We ran RPBE on r2SCAN+rVV10 geometries on a shorted capacitor of polar (Pca21) ZrO2 (001) between W(110) electrodes (8 cation planes thick, bcc W strained to fit the film, abrupt single-domain model, polarization counted from cubic fluorite, with 1/2 O removed for each outermost cation at its top interface, at the top electrode) (remark: the same calculation in r2SCAN+rVV10 missed its lab check; includes any change in the interface's bonding) and found that its change in the electron barrier on polarization switching (pointing away from the electrode minus toward it) is 0.03 eV.

We ran r2SCAN+rVV10 on a polar orthorhombic Hf0.5Zr0.5O2(111) thin film (space group Pca2_1) with platinum (111) top and bottom electrodes shorted together (6 cation planes thick, ordered alloy, fcc Pt strained to fit the film, abrupt single-domain model, polarization counted from cubic fluorite, with Y in place of all the outermost cations and 1/2 O removed for each outermost cation at its top interface, at the top electrode) (remark: this method missed its lab check; an electrode reconstructed; includes any change in the interface's bonding) and found that its change in the electron barrier on polarization switching (pointing away from the electrode minus toward it) is 0.67 eV and its effective screening length is 0.107 Å.

When a shorted capacitor of polar (Pca21) Hf0.5Zr0.5O2 (001) between Ti-ended TiN(111) electrodes (8 cation planes thick, ordered alloy, rock-salt TiN strained to fit the film, abrupt single-domain model, polarization counted from cubic fluorite, with 1/2 O added and 1/2 H added for each outermost cation at its top interface, at the bottom electrode) is calculated with r2SCAN+rVV10 (remark: this method missed its lab check; includes any change in the interface's bonding), the change in the electron barrier on polarization switching (pointing away from the electrode minus toward it) is 0.61 eV and the effective screening length is 0.051 Å.

We ran PBEsol with a finer k-mesh on r2SCAN+rVV10 geometries on a shorted MIM capacitor with a wurtzite Zn0.67Mg0.33O(0001) dielectric and Au(111) electrodes (8 cation monolayers, chemically ordered with zigzag rows of the minor cation, single-domain state, abrupt contacts to fcc Au strained onto the film) (remark: the same calculation in r2SCAN+rVV10 missed its lab check; an electrode reconstructed; a band edge may be pinned at the Fermi level; includes any change in the interface's bonding) and found that its change in the electron barrier on polarization switching (pointing away from the electrode minus toward it) is 0.48 eV.

We ran RPBE on r2SCAN+rVV10 geometries on a slab of hexagonal wurtzite Al0.67Sc0.33N(0001) in contact on both sides with the (0001) surface of short-circuited ruthenium electrodes (8 cation planes thick, ordered alloy with zigzag chains of the rarer cation, hcp Ru strained to fit the film, abrupt single-domain model, with 1 N added for each outermost cation at its top interface, at the top electrode) (remark: the same calculation in r2SCAN+rVV10 missed its lab check; includes any change in the interface's bonding) and found that its change in the electron barrier on polarization switching (pointing away from the electrode minus toward it) is 0.46 eV.

We ran PBEsol on r2SCAN+rVV10 geometries on a shorted capacitor of wurtzite AlN (0001) between Ru(0001) electrodes (8 cation planes thick, hcp Ru strained to fit the film, abrupt single-domain model, with 1/3 N added for each outermost cation at its top interface, at the bottom electrode) (remark: the same calculation in r2SCAN+rVV10 missed its lab check; includes any change in the interface's bonding) and found that its change in the electron barrier on polarization switching (pointing away from the electrode minus toward it) is -0.13 eV.

We ran PBEsol on r2SCAN+rVV10 geometries on a polar orthorhombic Hf0.5Zr0.5O2(111) thin film (space group Pca2_1) with iridium (111) top and bottom electrodes shorted together (6 cation planes thick, ordered alloy, fcc Ir strained to fit the film, abrupt single-domain model, polarization counted from cubic fluorite, with 1/2 N added for each outermost cation at its top interface, at the bottom electrode) (remark: the same calculation in r2SCAN+rVV10 missed its lab check; includes any change in the interface's bonding) and found that its change in the electron barrier on polarization switching (pointing away from the electrode minus toward it) is -0.16 eV.

When a ferroelectric o-phase (Pca21) Hf0.5Zr0.5O2 (001) layer between two grounded W (110) contacts (8 cation planes thick, ordered alloy, bcc W strained to fit the film, abrupt single-domain model, polarization counted from cubic fluorite, with Sc in place of all the outermost cations and 1/2 O removed for each outermost cation at its top interface, at the bottom electrode) is calculated with r2SCAN+rVV10 (remark: this method missed its lab check; includes any change in the interface's bonding), the change in the electron barrier on polarization switching (pointing away from the electrode minus toward it) is -0.64 eV and the effective screening length is -0.058 Å.

When a shorted capacitor of polar (Pca21) Hf0.5Zr0.5O2 (001) on Ti-ended TiN(111) and under Nb-ended NbN(111) (8 cation planes thick, ordered alloy, rock-salt TiN and rock-salt NbN strained to fit the film, abrupt single-domain model, polarization counted from cubic fluorite, at the top electrode) is calculated with TASK on r2SCAN+rVV10 geometries (remark: the same calculation in r2SCAN+rVV10 missed its lab check; an electrode reconstructed; electrons in the film probably pin an interface's barrier; includes any change in the interface's bonding), the change in the electron barrier on polarization switching (pointing away from the electrode minus toward it) is 0.86 eV.

We ran PBEsol on r2SCAN+rVV10 geometries on a shorted MIM capacitor with a wurtzite Ga0.67Sc0.33N(0001) dielectric and Au(111) electrodes (8 cation monolayers, chemically ordered with zigzag rows of the minor cation, single-domain state, abrupt contacts to fcc Au strained onto the film) (remark: the same calculation in r2SCAN+rVV10 missed its lab check; includes any change in the interface's bonding) and found that its change in the electron barrier on polarization switching (pointing away from the electrode minus toward it) is 0.49 eV.

When a metal-ferroelectric-metal stack of (001)-oriented Pca2_1 Hf0.5Zr0.5O2 and Si-terminated CoSi2(001) at zero bias (12 cation layers thick, ordered alloy, fluorite-type CoSi2 strained to match the film, abrupt interfaces, single domain, polarization referenced to cubic fluorite) is calculated with TASK on r2SCAN+rVV10 geometries (remark: the same calculation in r2SCAN+rVV10 missed its lab check; the electrode is strained by up to 5.1%; includes any change in the interface's bonding), the change in the electron barrier on polarization switching (pointing away from the electrode minus toward it) is -0.05 eV.

When a shorted capacitor of wurtzite Al0.67Sc0.33N (0001) between Mo(110) electrodes (8 cation planes thick, ordered alloy with zigzag chains of the rarer cation, bcc Mo strained to fit the film, abrupt single-domain model, with Nb in place of the metal of the electrode's first plane at its top interface, at the top electrode) is calculated with r2SCAN+rVV10 (remark: this method missed its lab check; includes any change in the interface's bonding), the change in the electron barrier on polarization switching (pointing away from the electrode minus toward it) is -0.69 eV and the effective screening length is -0.027 Å.